Calculations on the Cr_Zr defect in zircon (ZrSiO4) (Δμi = 0 for all elements, relative to the elemental phases) with rev-vdW-DF2 with HSE06 band edges (remark: not checked against measurements) yield a formation energy for EF in the middle of the band gap of 6.56 eV and a favoured charge state with the Fermi energy at the middle of the band gap of -1 e.

With rev-vdW-DF2 with HSE06 band edges, we obtain for the Ba_In defect in cubic ordered In0.25Al0.75P (P-43m) (chemically ordered alloy, elemental reservoirs (Δμi = 0 for all species)) (remark: not converged with the cell's size; not checked against measurements) a formation energy for EF in the middle of the band gap of 1.52 eV and a favoured charge state with the Fermi energy at the middle of the band gap of -1 e.

Calculations on Cr on Al's site in Al2SbAs (P-4m2) (an ordered alloy, with the pure elements as reservoirs) with r2SCAN+rVV10 with HSE06 band edges (remark: not checked against measurements) yield a formation energy for EF in the middle of the band gap of 1.56 eV and a favoured charge state with the Fermi energy at the middle of the band gap of 0.00 e.

Calculations on the Sr_Mg defect in cubic ordered Mg0.25Zn0.75Se (P-43m) (chemically ordered alloy, elemental reservoirs (Δμi = 0 for all species)) with r2SCAN with HSE06 band edges (remark: not converged with the cell's size; not checked against measurements) yield a formation energy for EF in the middle of the band gap of -0.12 eV and a favoured charge state with the Fermi energy at the middle of the band gap of 0.00 e.

Calculations on the Pd_i defect in alpha-Bi2Se3 (Δμi = 0 for all elements, relative to the elemental phases) with rev-vdW-DF2 with HSE06 band edges (remark: a lower state may be missing; not checked against measurements) yield a formation energy for EF in the middle of the band gap of 0.46 eV and a favoured charge state with the Fermi energy at the middle of the band gap of 1 e.

Calculations on the Ta_i defect in ordered Hf0.5Zr0.5O2 (Cmmm) (Δμi = 0 for all elements, relative to the elemental phases) with HSE06 (remark: a lower state may be missing; an unsure finite-size correction; a hybrid suits this metal reservoir poorly; not checked against measurements) yield a formation energy for EF in the middle of the band gap of -0.71 eV.

With HSE06, we obtain for the Sb_Ga defect in cubic ordered Ga0.875Al0.125As (F-43m) (ordered compound, not a random alloy, Wyckoff site 4a, 4 × As at d_avg = 2.46 Å, Δμi = 0 for every element i (relative to the pure element)) (remark: not checked against measurements) a formation energy for EF in the middle of the band gap of 2.46 eV, a favoured charge state with the Fermi energy at the middle of the band gap of 2 e, an E_f(q = +2, EF = E_VBM) of 0.97 eV, an E_f(q = +1, EF = E_VBM) of 1.82 eV and an E_f(q = 0, EF = E_VBM) of 3.03 eV.

Calculations on the Al_La defect in cubic La2O3 (Ia-3) (Wyckoff position 24d, 6 O neighbors, mean distance 2.45 Å, chemical potentials referenced to the elemental phases (Δμi = 0)) with rev-vdW-DF2 with HSE06 band edges (remark: not checked against measurements) yield a formation energy for EF in the middle of the band gap of 2.86 eV and a favoured charge state with the Fermi energy at the middle of the band gap of 0.00 e.